CaMgAsI (R-3m); PET-OMat-S+D3(BJ) (machine-learned potential); c44: 9.25 GPa; polycrystalline Poisson's ratio ν (Hill average): 0.270
trigonal Zn₃Hg₃Se₅Te (P3m1); PBEsol; c44: 16.76 GPa; polycrystalline Poisson's ratio ν (Hill average): 0.347; longitudinal wave velocity of the polycrystalline aggregate: 3.350 km/s; v_t (polycrystal): 1.620 km/s; elastic Debye temperature θ_D: 182.1 K
trigonal ordered Cs₃TeSe₀.₅S₀.₅ (P3); PET-MAD-S 1.6 (machine-learned potential); c44: 8.49 GPa; polycrystalline Poisson's ratio ν (Hill average): 0.276; longitudinal wave velocity of the polycrystalline aggregate: 2.317 km/s; v_t (polycrystal): 1.289 km/s; elastic Debye temperature θ_D: 118.3 K
rhombohedral ordered Mg₀.₂Hg₀.₈Se₀.₆Te₀.₄ (R3m); PBEsol; c44: 11.39 GPa; polycrystalline Poisson's ratio ν (Hill average): 0.366; longitudinal wave velocity of the polycrystalline aggregate: 2.961 km/s; v_t (polycrystal): 1.361 km/s; elastic Debye temperature θ_D: 145.9 K
tetragonal Sr₂HfSe₄ (I4/mmm); SevenNet-l3i5 (machine-learned potential); c44: 5.97 GPa; polycrystalline Poisson's ratio ν (Hill average): 0.374; longitudinal wave velocity of the polycrystalline aggregate: 3.639 km/s; v_t (polycrystal): 1.634 km/s; elastic Debye temperature θ_D: 176.8 K
Ta4Nb3 (I4/mmm); MACE-MPA-0 (machine-learned potential); c44: 15.33 GPa; polycrystalline Poisson's ratio ν (Hill average): 0.438; longitudinal wave velocity of the polycrystalline aggregate: 4.008 km/s; v_t (polycrystal): 1.332 km/s; elastic Debye temperature θ_D: 171.3 K
trigonal Cd₄Zn₂Se₅Te (P3m1); PET-OMat-S (machine-learned potential); c44: 14.72 GPa; polycrystalline Poisson's ratio ν (Hill average): 0.337; longitudinal wave velocity of the polycrystalline aggregate: 3.526 km/s; v_t (polycrystal): 1.748 km/s; elastic Debye temperature θ_D: 190.5 K
tetragonal ZrMoIr₆ (P4/mmm); PET-MAD-S 1.6 (machine-learned potential); c44: 229.5 GPa; polycrystalline Poisson's ratio ν (Hill average): 0.201; longitudinal wave velocity of the polycrystalline aggregate: 5.242 km/s; v_t (polycrystal): 3.205 km/s; elastic Debye temperature θ_D: 427.7 K
Mg3Hg2SSe4 (R3m); PET-OMAD-S (machine-learned potential); c44: 11.94 GPa; polycrystalline Poisson's ratio ν (Hill average): 0.373; longitudinal wave velocity of the polycrystalline aggregate: 3.594 km/s; v_t (polycrystal): 1.618 km/s; elastic Debye temperature θ_D: 182.3 K
tetragonal MgPtCu₂ (P4/mmm); PET-OMat-S (machine-learned potential); c44: 80.50 GPa; polycrystalline Poisson's ratio ν (Hill average): 0.305; longitudinal wave velocity of the polycrystalline aggregate: 4.494 km/s; v_t (polycrystal): 2.379 km/s; elastic Debye temperature θ_D: 328.9 K
trigonal SeAs₂O₆F₂ (P3̄); SevenNet-l3i5+D3(BJ) (machine-learned potential); c44: 15.76 GPa; max. Γ phonon freq. (computed cell): 796.7 1/cm; polycrystalline Poisson's ratio ν (Hill average): 0.218
tetragonal SrAg₂GaGe (I4mm); SevenNet-0 (machine-learned potential); c44: 20.88 GPa; polycrystalline Poisson's ratio ν (Hill average): 0.370; longitudinal wave velocity of the polycrystalline aggregate: 3.341 km/s; v_t (polycrystal): 1.519 km/s; elastic Debye temperature θ_D: 181.0 K
tetragonal ordered BeSe₀.₅Te₀.₅ (I4̄2d); PET-OMAD-S (machine-learned potential); c44: 54.88 GPa; polycrystalline Poisson's ratio ν (Hill average): 0.236; longitudinal wave velocity of the polycrystalline aggregate: 5.104 km/s; v_t (polycrystal): 3.000 km/s; elastic Debye temperature θ_D: 368.6 K
rhombohedral ScInSe₂ (R3m); SevenNet-l3i5 (machine-learned potential); c44: 7.52 GPa; polycrystalline Poisson's ratio ν (Hill average): 0.332; longitudinal wave velocity of the polycrystalline aggregate: 3.068 km/s; v_t (polycrystal): 1.540 km/s; elastic Debye temperature θ_D: 173.5 K
ZnAlPS (R3m); PET-MAD-S 1.6 (machine-learned potential); c44: 37.24 GPa; polycrystalline Poisson's ratio ν (Hill average): 0.269; longitudinal wave velocity of the polycrystalline aggregate: 6.403 km/s; v_t (polycrystal): 3.602 km/s; elastic Debye temperature θ_D: 439.4 K
LaAuZn2Sn (I4mm); SevenNet-l3i5 (machine-learned potential); c44: 11.93 GPa; polycrystalline Poisson's ratio ν (Hill average): 0.405; longitudinal wave velocity of the polycrystalline aggregate: 3.126 km/s; v_t (polycrystal): 1.248 km/s; elastic Debye temperature θ_D: 148.5 K
Mg2Zn5S5Te2 (R3m); PET-OMat-S (machine-learned potential); c44: 20.71 GPa; polycrystalline Poisson's ratio ν (Hill average): 0.308; longitudinal wave velocity of the polycrystalline aggregate: 4.634 km/s; v_t (polycrystal): 2.441 km/s; elastic Debye temperature θ_D: 283.2 K
KLiS (P4/nmm); PET-OMAD-S (machine-learned potential); c44: 16.10 GPa; polycrystalline Poisson's ratio ν (Hill average): 0.242; longitudinal wave velocity of the polycrystalline aggregate: 5.079 km/s; v_t (polycrystal): 2.964 km/s; elastic Debye temperature θ_D: 354.9 K
rhombohedral CaHgCl₂ (R3̄m); PET-MAD-S 1.6 (machine-learned potential); c44: 0.78 GPa; polycrystalline Poisson's ratio ν (Hill average): 0.251; longitudinal wave velocity of the polycrystalline aggregate: 1.721 km/s; v_t (polycrystal): 0.993 km/s; elastic Debye temperature θ_D: 101.0 K
tetragonal Ag₂CoSiO₄ (I4̄2m); SevenNet-0 (machine-learned potential); c44: 15.81 GPa; polycrystalline Poisson's ratio ν (Hill average): 0.410; longitudinal wave velocity of the polycrystalline aggregate: 4.826 km/s; v_t (polycrystal): 1.886 km/s; elastic Debye temperature θ_D: 267.9 K
YGaO2S (P4mm); SevenNet-0 (machine-learned potential); c44: 26.05 GPa; polycrystalline Poisson's ratio ν (Hill average): 0.296; longitudinal wave velocity of the polycrystalline aggregate: 5.582 km/s; v_t (polycrystal): 3.003 km/s; elastic Debye temperature θ_D: 396.4 K
trigonal KIrTe₂ (P3̄m1); PET-OMAD-S (machine-learned potential); c44: 22.39 GPa; polycrystalline Poisson's ratio ν (Hill average): 0.268; longitudinal wave velocity of the polycrystalline aggregate: 3.403 km/s; v_t (polycrystal): 1.917 km/s; elastic Debye temperature θ_D: 209.9 K
Zn2Si (Fm-3m); PBEsol; c44: 31.18 GPa; polycrystalline Poisson's ratio ν (Hill average): 0.368; longitudinal wave velocity of the polycrystalline aggregate: 4.675 km/s; v_t (polycrystal): 2.138 km/s; elastic Debye temperature θ_D: 282.6 K
trigonal SrMgIn₂Zn₂ (P3̄m1); PET-OMAD-S (machine-learned potential); c44: 13.22 GPa; polycrystalline Poisson's ratio ν (Hill average): 0.330; longitudinal wave velocity of the polycrystalline aggregate: 3.358 km/s; v_t (polycrystal): 1.691 km/s; elastic Debye temperature θ_D: 198.4 K
FeCu2Ga4 (I4/mmm); HSE06; c44: 64.37 GPa; polycrystalline Poisson's ratio ν (Hill average): 0.278; longitudinal wave velocity of the polycrystalline aggregate: 5.040 km/s; v_t (polycrystal): 2.794 km/s; elastic Debye temperature θ_D: 383.5 K
cubic MgCuP (F4̄3m); PBEsol+D3(BJ); c44: 49.86 GPa; polycrystalline Poisson's ratio ν (Hill average): 0.293; longitudinal wave velocity of the polycrystalline aggregate: 6.133 km/s; v_t (polycrystal): 3.320 km/s; elastic Debye temperature θ_D: 443.5 K
rhombohedral SiSbTe₃ (R3̄); rVV10; c44: 12.27 GPa; polycrystalline Poisson's ratio ν (Hill average): 0.279
BeCd5Te6 (R3); MACE-MPA-0+D3(BJ) (machine-learned potential); c44: 11.28 GPa; polycrystalline Poisson's ratio ν (Hill average): 0.353; longitudinal wave velocity of the polycrystalline aggregate: 3.230 km/s; v_t (polycrystal): 1.539 km/s; elastic Debye temperature θ_D: 161.6 K
tetragonal Mg₄RhAg (P4/mmm); MACE-MPA-0 (machine-learned potential); c44: 51.86 GPa; polycrystalline Poisson's ratio ν (Hill average): 0.291; longitudinal wave velocity of the polycrystalline aggregate: 4.655 km/s; v_t (polycrystal): 2.527 km/s; elastic Debye temperature θ_D: 319.1 K
trigonal Y₂HfN₃ (P3̄m1); PET-OMAD-S (machine-learned potential); c44: 150.4 GPa; polycrystalline Poisson's ratio ν (Hill average): 0.218; longitudinal wave velocity of the polycrystalline aggregate: 6.729 km/s; v_t (polycrystal): 4.039 km/s; elastic Debye temperature θ_D: 563.9 K
BaNiCu2 (R3m); PET-OMat-S (machine-learned potential); c44: 10.03 GPa; polycrystalline Poisson's ratio ν (Hill average): 0.324
tetragonal RhPt₃ (P4/mmm); PET-OMAD-S (machine-learned potential); c44: 97.16 GPa; polycrystalline Poisson's ratio ν (Hill average): 0.360; longitudinal wave velocity of the polycrystalline aggregate: 4.423 km/s; v_t (polycrystal): 2.070 km/s; elastic Debye temperature θ_D: 283.8 K